Simulation summary

r²SCAN+U run on V3O7 in C2/c finished: average volume per atom = 12.2 Å³ per atom
r²SCAN+U+rVV10 run on tetragonal Bi2NiO6(1 1 0) surface in #136 finished: E_vac − E_VBM = 6.91 eV
r2SCAN meta-GGA run on monoclinic Ba5Sb2O2 in #12 finished: ΔH_f = -1.92 eV/atom
r2SCAN meta-GGA run on alpha-molybdenum digermanide finished: elongation of the Wulff shape = 1.06, flatness of the equilibrium crystal shape = 1.07, area fraction of the dominant facet family in the Wulff shape = 26 %, area-weighted mean surface energy from the Wulff construction = 1.807 J m-2, formation energy ΔE_f for a 5 nm crystallite = 0.078 eV/atom, particle sphericity from the Wulff construction = 0.96
DFT (PBEsol) run on Ca2NiGe2 in C2/m finished: ΔH_f = -0.63 eV/atom
r²SCAN+rVV10 run on tetragonal Ba4SnS5 in #79 finished: calculated direct gap E_g^dir = 2.42 eV
r2SCAN meta-GGA run on cubic Fe7Rh(4 1 1) surface in #229 finished: surface energy per unit area = 2.56 J m-2
r2SCAN meta-GGA run on orthorhombic Ba2U2O7 in #74 finished: modulus of rigidity (G) = 53 GPa, tensile modulus = 138 GPa
r2SCAN meta-GGA run on tetragonal CuO (cupric oxide) in #131 finished: ρ = 6.14 g/cm3, cohesive energy per atom = 4.13 eV/atom; vs expt.: CuO (C2/c): cohesive energy = 744.8 kJ/mol (298 K); CuO (tenorite, C2/c): density = 6.4 g/cm³
r2SCAN meta-GGA run on trigonal Pd18Ge9F in #143, no spin finished: ρ = 10.21 g/cm3, cohesive energy per atom = 4.45 eV/atom, electronic DOS g(E_F) = 0.307 per eV per atom
r2SCAN meta-GGA run on tetragonal Li4TaO5 in #87 finished: calculated band-gap energy = 0.00 eV
r2SCAN meta-GGA run on triclinic La4Ni3FeO12 in #2 (remark: the magnetic order is undecided) finished: total magnetic moment per atom = 0.40 μB per atom
HSE06 hybrid DFT run on Gd2MgPtO6 in P21/c finished: calculated direct gap E_g^dir = 3.91 eV
RPBE run on MgZnSeS in R3m, (11-20) surface finished: RPBE ΔE_ads(*H) = 1.70 eV
HSE06 hybrid DFT run on MgMn4O8 in P-1 finished: calculated band-gap energy = 2.58 eV
r2SCAN meta-GGA run on orthorhombic SrZn2As2 in #62 finished: ρ = 5.57 g/cm3, E_compound − E_competing phases = 29 meV/atom, cohesive energy per atom = 2.87 eV/atom
r2SCAN meta-GGA run on tetragonal W2Si in #140, slab: large finished: fluorine adsorption energy calculated with the r²SCAN functional = -1.732 eV
the study of a molecule's splitting in DFT (r²SCAN, on a path from the gas that only a learned potential relaxed) run on Cu3Au-type Pt3In(1 1 1) surface (remark: on (111)) finished: DFT-r2SCAN reaction barrier for H2S dissociation starting from the free molecule and clean surface = 0.00 eV
r2SCAN meta-GGA run on orthorhombic ZrTiIr(1 0 0) surface in #62 finished: electron work function = 2.98 eV
r2SCAN meta-GGA run on tetragonal Ba7CaW8O32(1 0 2) surface in #82 finished: surface energy per unit area = 0.53 J m-2
r2SCAN meta-GGA run on hexagonal HfRhGe in #189 finished: average volume per atom = 16.3 Å³ per atom
r²SCAN+rVV10 run on Nb5Te2 in I4/mmm finished: elongation of the Wulff shape = 1, flatness of the equilibrium crystal shape = 4.95, area fraction of the dominant facet family in the Wulff shape = 69 %, area-weighted mean surface energy from the Wulff construction = 0.57 J m-2, formation energy ΔE_f for a 5 nm crystallite = -0.136 eV/atom, particle sphericity from the Wulff construction = 0.62
r2SCAN meta-GGA run on hexagonal TbPdTl in #189 finished: ΔH_f = -0.74 eV/atom
r²SCAN+rVV10 run on rhombohedral Sn2Te3 in #166 finished: average volume per atom = 31.8 Å³ per atom
DD-r²SCANH with spin-orbit coupling run on tetragonal GaTiTaO6 in #102 finished: offset of the lowest direct gap above the band gap computed with DD-r²SCANH = 0.00 eV
r²SCAN+rVV10 run on monoclinic Ag2HgSnTe2Se2 in #5 finished: ΔH_f = -0.20 eV/atom
r2SCAN meta-GGA run on LiBaB3S6 in Cc finished: compression modulus = 23 GPa
r2SCAN meta-GGA run on orthorhombic Li2MnN2(1 1 0) surface in #72 finished: surface energy per unit area = 0.84 J m-2
r2SCAN meta-GGA run on Mg2Ni3Si in R-3m finished: modulus of rigidity (G) = 83 GPa, tensile modulus = 208 GPa
r2SCAN meta-GGA run on monoclinic TbFeSi2(0 0 1) surface in #11 finished: electron work function = 4.55 eV
r2SCAN meta-GGA run on orthorhombic Na2AgP in #63 finished: compression modulus = 35 GPa
r2SCAN meta-GGA run on Hf2NiGe in P21/m finished: total magnetic moment per atom = 0.00 μB per atom